{"compound": "silicon-rich hydrogenated amorphous silicon nitride (SiN:H) with 13% H (modelled as Si52N56H16)", "system": "one Ar atom", "method": "PBE0-D3(BJ) on r²SCAN+rVV10 geometries", "remark": "not checked against measurements; the glass is a bond-switching model", "energy barrier for permeation from the gas phase to the highest saddle point on the most favourable path through the glass, median across 5 simulation cells [eV]": 5.18, "median migration energy E_m of 5 model cells (deepest site to the peak of the lowest-barrier path across the glass) [eV]": 4.92}
{"compound": "amorphous-phase Ta₃N₅", "system": "one He atom, at one cell's bottleneck, in a ring of 5 Ta and 5 N atoms, centred 1.91 Å from the nearest atom of the undisturbed glass, closest contact He to Ta 2.10 Å", "method": "r²SCAN on r²SCAN+rVV10 geometries", "remark": "not checked against measurements; a learned potential made the glass; bonds of the glass change", "overall permeation barrier along the optimal minimum-energy path (MEP) through the glass, referenced to the isolated gas species [eV]": 1.64, "activation energy for diffusion, from the most stable site to the top of the easiest path through the glass [eV]": 1.58}
{"compound": "amorphous-phase Y₂Si₂O₇", "system": "one H2 molecule, at one cell's bottleneck, in a ring of 3 Y and 3 O atoms, centred 1.86 Å from the nearest atom of the undisturbed glass, closest contact H to O 1.86 Å", "method": "rev-vdW-DF2 on r²SCAN+rVV10 geometries", "remark": "not checked against measurements; a learned potential made the glass; bonds of the glass change; a lower path may be missing", "overall permeation barrier along the optimal minimum-energy path (MEP) through the glass, referenced to the isolated gas species [eV]": 1.52, "activation energy for diffusion, from the most stable site to the top of the easiest path through the glass [eV]": 1.56}
{"compound": "organosilicate glass (SiCOH) with CH3/Si = 1 (Si₂₂C₂₂O₃₃H₆₆ model)", "system": "one Kr atom, at one cell's bottleneck, centred 1.68 Å from the nearest atom of the undisturbed glass, closest contact Kr to H 2.78 Å", "method": "r²SCAN+rVV10", "remark": "not checked against measurements; the glass is a bond-switching model; what the saddle joins is unconfirmed; the top is approximate, as no saddle converged", "overall permeation barrier along the optimal minimum-energy path (MEP) through the glass, referenced to the isolated gas species [eV]": 0.32, "activation energy for diffusion, from the most stable site to the top of the easiest path through the glass [eV]": 0.57, "zero-point energy (ZPE) correction to the energy barrier for permeation [eV]": 0.01}
{"compound": "amorphous-phase Al₃O₃N", "system": "one Ne atom, at one cell's bottleneck, in a ring of 5 Al, 1 N and 4 O atoms, centred 1.61 Å from the nearest atom of the undisturbed glass, closest contact Ne to O 2.12 Å", "method": "rev-vdW-DF2 on r²SCAN+rVV10 geometries", "remark": "not checked against measurements; a learned potential made the glass", "overall permeation barrier along the optimal minimum-energy path (MEP) through the glass, referenced to the isolated gas species [eV]": 3.10, "activation energy for diffusion, from the most stable site to the top of the easiest path through the glass [eV]": 2.81}
{"compound": "amorphous Si₄₄O₆₆ (SiOₓ, x = 1.5)", "system": "one N2 molecule", "method": "rev-vdW-DF2 on r²SCAN+rVV10 geometries", "remark": "not checked against measurements; the glass is a bond-switching model; in some cells the top is approximate, as no saddle converged", "energy barrier for permeation from the gas phase to the highest saddle point on the most favourable path through the glass, median across 5 simulation cells [eV]": 1.03}
{"compound": "amorphous-phase MgSiO₃", "system": "one Ne atom, at one cell's bottleneck, in a ring of 4 Mg, 1 Si and 5 O atoms, centred 2.02 Å from the nearest atom of the undisturbed glass, closest contact Ne to Mg 2.27 Å", "method": "r²SCAN+rVV10", "remark": "not checked against measurements; a learned potential made the glass; bonds of the glass change; counted from a lower form of the glass", "overall permeation barrier along the optimal minimum-energy path (MEP) through the glass, referenced to the isolated gas species [eV]": 1.31, "activation energy for diffusion, from the most stable site to the top of the easiest path through the glass [eV]": 1.45, "zero-point energy (ZPE) correction to the energy barrier for permeation [eV]": 0.04}
{"compound": "amorphous-phase ZrSiO₄", "system": "one triplet O2 molecule, at one cell's bottleneck, in a ring of 2 Zr, 4 Si and 6 O atoms, centred 1.7 Å from the nearest atom of the undisturbed glass, closest contact O to O 2.41 Å", "method": "PBE0-D3(BJ) on r²SCAN+rVV10 geometries", "remark": "not checked against measurements; a learned potential made the glass; the search can miss sites where the gas takes an electron or reacts", "overall permeation barrier along the optimal minimum-energy path (MEP) through the glass, referenced to the isolated gas species [eV]": 2.24, "activation energy for diffusion, from the most stable site to the top of the easiest path through the glass [eV]": 2.40}